formula  space group  case  theory  result
Sc6O  P-31m  -  DFT (r2SCAN)  a 5.703 Å; lattice constant c 5.218 Å; density ρ 3.228 g/cm3; mean nearest-neighbour distance 2.241 Å; distance from scandium to the closest atom in its first coordination shell 2.241 Å; longest Sc bond length in the first coordination shell 2.241 Å
Na2RbH3  Immm  [001] axis strained by +1.5%, remaining dimensions unchanged  r2SCAN0  calculated VBM–CBM gap 5.02 eV
Al4Ni2IrRh  Pmm2  -  MS2  N(E) within ~0.2 eV of E_F 0.399 states/eV per atom
ordered LiMg0.5Cd0.5Sb  P-4m2  -  DFT (r2SCAN)  a 4.710 Å; lattice constant c 6.650 Å; density ρ 4.436 g/cm3; mean nearest-neighbour distance 2.877 Å; average nearest-neighbor distance around Sb (CN = 8) 2.883 Å
SiGe4C  P3m1  +0.75% [1-100] uniaxial strain  DFT (r2SCAN)  average transverse strain -0.167 %
HgZn6Se3Te4  R3m  with the lattice vectors of Cd6HgSe3Te4  DFT-PBEsol  wavenumber of the lowest-lying optical phonon at the Brillouin zone centre (negative if imaginary) 19.60 1/cm
LaTeSe2O  P4/nmm  -  N12  N(E) within ~0.2 eV of E_F 0.154 states/eV per atom
SnCsF2Br  Cm  [010] axis strained by +1.5%, remaining dimensions unchanged  DFT-PBEsol  strain-induced change in total energy 0.435 meV/atom; axial stress under uniaxial loading (tensile positive) 0.303 GPa